Within PBEsol, an atomically thin sheet of Ca1 H2 O2 (+1.5% in-plane biaxial strain) is found to have an ionization potential (IP) of 4.7 eV.